Q: What does PBEsol on HSE06 geometries give for a Li-on-Ga substitution (LiGa) in zincblende gallium phosphide (charge -1, spin 1/2, about C3v symmetry, nucleus: P with 3 Ga at 2.34 Å and 1 Li at 2.54 Å, with the most spin)?
A: The net spin on the atom (in its Voronoi cell) is 0.251 electrons.

Q: What does r2SCAN give for CuBe in Pm-3m (in tension along [111], other stresses relaxed) (remark: this method missed its lab check; in r2SCAN an instability sets in before the peak)?
A: The ideal tensile strength (first peak of the true stress) is 28.3 GPa and the ratio of the ideal strength to the Young's modulus is 0.088.

Task: estimate the DD-RSH-CAM result for a vanadium-on-Sr substitution in cubic strontium titanate in Pm-3m (remark: this method missed its lab check).
Answer: highest stable charge 3 e and lowest stable charge -1 e

Task: estimate the result of a mean-field microkinetic model on RPBE//rev-vdW-DF2 (worse than guessing on published processes) for thermal-mode ALD of Ti5Si3, step 1 TiI4, step 2 Si2Cl6, step 3 H2, on the Ti5Si3(0001) growth surface with both Si and Ti in the terminating layer (doses: 10 Pa for 2 s then 100 Pa for 10 s then 100 Pa for 10 s, with 5 s purges) (remark: this model missed its lab check; some by-products' volatility is assumed; etching; that may be false, as this functional puts deposition too far uphill).
Answer: net Si growth per cycle (300 °C) -0.16 atoms/nm² and net Ti growth per cycle (300 °C) -0.27 atoms/nm²

Q: What does r²SCAN with semicore states give for an O atom (bonded to 2 In, 1 Ga and 1 Zn at 1.94 to 2.42 Å) in a-InGaZnO (In:Ga:Zn = 2:1:3) (defect-free, quenched sample 4) (remark: such values missed their lab check; a learned potential made the glass)?
A: The quadrupole coupling C_Q of ¹⁷O is 2.06 MHz.

Q: What does RPBE on rescaled PBEsol geometries give for an isolated 0.4 nm thick (111) slab of nickel in Fm-3m (2 atomic layers) (remark: not checked against measurements)?
A: The excess energy over the bulk crystal (0 K) is 0.567 eV/atom and the excess energy per nominal surface area (0 K) is 1.66 J/m².

Task: estimate the HSE06 on r²SCAN geometries result for an O atom (bonded to 1 In, 2 Ga and 1 Zn; 2.52 Å from the defect) at interstitial H (charge -1; as H on metal; nearest metals Zn at 1.8 Å, In at 1.9 Å, Ga at 2.9 Å, Zn at 2.9 Å and In at 3.1 Å) in a-InGaZnO (In:Ga:Zn = 1:4:1) (remark: such values missed their lab check; a learned potential made the glass; usually not the lowest form at this charge).
Answer: quadrupole coupling C_Q of ¹⁷O 2.28 MHz

Q: What does HSE06 give for a Cl-on-O substitution (ClO) in cubic yttrium oxide in Ia-3 (net spin 1 μB at charge 0 and 2 μB at charge -1) (remark: such energies were too low in their lab check)?
A: The vertical photoionization energy (electron release from charge -1) is 1.80 eV.

Task: estimate the ωB97M-V//ωB97X-D3(BJ) result for the gas-phase ion-pair formation e⁻ + Se(NHMe)(NEtMe) → Se(NEtMe)⁻ + NHMe⁺ (rearranged) + e⁻ (remark: not checked against measurements).
Answer: thermochemical threshold energy at 0 K 6.49 eV

Q: What does r2SCAN give for a P–H defect pair (P_{Si}–H_{i}) in 4H-silicon carbide (on the hexagonal site of Si, net spin 1 μB at charge +1 and 0 μB at charge 0, in a metastable form at charge +1) (remark: one charge is never the lowest (negative U); from an extrapolated curve; such values missed their lab check)?
A: The relaxation energy (charge +1, from the geometry of charge 0) is 0.66 eV and the Huang Rhys factor (charge +1, from the geometry of charge 0) is 11.

Task: estimate the optB86b-vdW on r²SCAN geometries result for Bi dissolved in tungsten mononitride in Pm-3m (rich limits set by the pure elements or spontaneous vacancies, ignoring other compounds) (remark: not checked against measurements; this route is in doubt).
Answer: equilibrium activation energy of diffusion as an interstitial, from its most stable site (W-rich) 4.61 eV and equilibrium activation energy of diffusion as an interstitial, from its most stable site (N-rich) 5.70 eV

Q: What does LAK on r²SCAN geometries give for a Ga atom (bonded to 4 O at 1.82 to 1.90 Å) in amorphous gallium-zinc oxide (1:5 Ga:Zn) (defect-free, quenched sample 7) (remark: such values missed their lab check; a learned potential made the glass)?
A: The quadrupole coupling C_Q of ⁷¹Ga is 6.8 MHz.

Task: estimate the harmonic transition-state theory on r²SCAN+rVV10//rev-vdW-DF2 result for the reaction ScBr3* + H* → ScBr2* + HBr* on Al/Sc-terminated Al3Sc(111) precovered with 10.3 H per nm² (1.16 nm² cell) (remark: the same calculation in rev-vdW-DF2 missed its lab check on clean surfaces' barriers; the layer rearranges into a higher form than its reference, and a lower one may exist; the path's real top is probably higher; only an estimate, as no saddle converged; may be too fast, as any rise to the separated fragments isn't counted).
Answer: log10 of the forward rate constant in s⁻¹ (200 °C, per site at unit coverages) -13.2, log10 of the forward rate constant in s⁻¹ (300 °C, per site at unit coverages) -8.4 and log10 of the forward rate constant in s⁻¹ (400 °C, per site at unit coverages) -5.1

Task: estimate the r²SCAN+rVV10 result for the ligand transfer F* + Zn(C2H5)2 → C2H5* + ZnF(C2H5), which hands C2H5 to a top Zr atom (originally bonded to 6 F) on ZrF4(-111) in the β phase (1.80 nm² cell) (remark: this method missed its lab check on barriers; a lower path may exist).
Answer: activation barrier (from the adsorbed state) 0.34 eV, transition-state energy (relative to the separated reactants) -0.30 eV and reverse barrier (from the adsorbed products) 0.12 eV

Q: What does r²SCAN+rVV10 give for the etch step (*Si)SiH3 + *Si-H → *Si-*Si + SiH4(g) (SiH4 leaving, with a neighbour's H; once the site has reacted with 2 H2) on (110) surface of silicon with every outermost atom terminated by a single hydrogen atom (1.25 nm² cell) (remark: this method missed its lab check on barriers; a higher saddle may lie on the way; may include the relief of strain in an etched pit; the saddle covers only part of the step)?
A: The reverse barrier (from the adsorbed products) is 1.59 eV.

Task: estimate the r²SCAN+rVV10//rev-vdW-DF2 result for the reaction Ni(CH3CH(CH2)CH3)Cl* + H* → NiCl* + CH3CH(CH3)CH3* on Al-terminated Ni2Al3(10-11) (remark: this method puts whole depositions too far uphill).
Answer: reaction energy (each species adsorbed separately) 0.17 eV

Task: estimate the HSE06 result for a missing Si atom near the SiO2/4H-SiC(1-100) interface (5.5 Å into the 4H-SiC from interface 1, at a site bonded to 4 C) (remark: one site in one model; the defect moves or rebonds away from this site; this method missed its lab check).
Answer: vertical level above valence band of 4H-SiC (charge +1 to 0) 2.59 eV, relaxation energy after the vertical transition (charge +1 to 0) 0.53 eV, vertical level above valence band of 4H-SiC (charge 0 to +1) 1.52 eV, relaxation energy after the vertical transition (charge 0 to +1) 0.54 eV and mass-weighted displacement ΔQ between the charge states (+1/0) 1.7 amu^½ Å

Task: estimate the rev-vdW-DF2 on r²SCAN+rVV10 geometries result for one Ar atom in glassy GeO2 (at one cell's lowest site, centred 3.38 Å from the nearest atom of the undisturbed glass, closest contact Ar to O 3.39 Å) (remark: not checked against measurements; a learned potential made the glass).
Answer: solution energy (from the free gas, negative if bound) -0.22 eV

Task: estimate the RPBE result for interstitial F next to interstitial F in diamond-cubic Ge in Fd-3m (at the measured lattice, charge 0, C2h symmetry) (remark: the cell may be too small).
Answer: bond length F-Ge (the shortest at the defect, 64-site cell, one k-point) 2.001 Å and bond length F-Ge (the 2nd shortest at the defect, 64-site cell, one k-point) 2.001 Å

Task: estimate the HSE06 result for interstitial H near the interface of Al2O3 on cation-terminated In0.5Ga0.5As(001) (4.3 Å into the In0.5Ga0.5As from interface 1, the upper cation-terminated (001) face of In0.5Ga0.5As against Al2O3, bonded to 1 As at charge +1, bonded to 1 Ga at charge -1, Fermi level at the VBM of In0.5Ga0.5As, against H2 molecules) (remark: one site in one model; its depth differs with its charge; not checked against measurements).
Answer: formation energy (charge +1) 0.64 eV

Q: What does LC-ωPBE-D3(BJ)/SMD//B3LYP-D4 give for the aqueous cleavage of the Si-O bond of Si(OH)3-OC2H5 (a cluster model of deposited SiO2) by water (3 further explicit waters, in pure water, associative path) (remark: this method missed its lab check)?
A: The Gibbs energy of the reactant complex relative to the separated reactants (25 °C) is 10.5 kJ/mol, the Gibbs energy of the first transition state relative to the separated reactants (Si-O forms, 25 °C) is 66.2 kJ/mol, the Gibbs energy of the first intermediate relative to the separated reactants (adduct, 25 °C) is 63.2 kJ/mol, the Gibbs energy of the second intermediate relative to the separated reactants (adduct, 25 °C) is 93.7 kJ/mol, the Gibbs energy of the third intermediate relative to the separated reactants (adduct, 25 °C) is 59.0 kJ/mol and the Gibbs energy of the product complex relative to the separated reactants (25 °C) is 10.7 kJ/mol.

Task: estimate the HSE06-D3(BJ)//r²SCAN+rVV10 result for the reaction O-Zr(C5H5)(NMe2)2* + H2 → O-ZrH(C5H5)(NMe2)* + HNMe2 (co-reactant's ligand exchange; following O-H* + ZrCp(NMe2)3 → O-Zr(C5H5)(NMe2)2* + HNMe2; the grafted Zr is bonded to one O of the surface) on low-cristobalite SiO2(101) carrying 4.9 single (Q³) SiOH groups per 100 Å² (1.63 nm² cell).
Answer: calculated gap of the thin slab with its surface states (before the step) 4.97 eV, highest occupied level of the slab (before the step, relative to vacuum) -5.95 eV, lowest unoccupied level of the slab (before the step, relative to vacuum) -0.98 eV and calculated gap of the thin slab with its surface states (at the transition state) 4.37 eV

Q: What does harmonic transition-state theory on rev-vdW-DF2 give for the surface reaction CHCHCHCC_ads → C2H2_ads + CHCC_ads at the Hf/N-terminated (100) surface of HfN (remark: this method missed its lab check on barriers)?
A: The log10 of the forward rate constant in s⁻¹ (200 °C) is 0.6, the log10 of the forward rate constant in s⁻¹ (300 °C) is 2.7, the log10 of the forward rate constant in s⁻¹ (400 °C) is 4.2 and the log10 of the backward rate constant in s⁻¹ (300 °C, per site at unit coverages) is 9.9.

Task: estimate the r2SCAN result for a C–Si defect pair (CN–SiB) in c-boron nitride (charge 0, atom: B with 1 C at 1.55 Å and 3 N at 1.56 to 1.59 Å, 1.5 Å from the defect).
Answer: Bader charge of B (ground state) 2.12 e and change in the Bader charge of B (from the perfect crystal) -0.07 e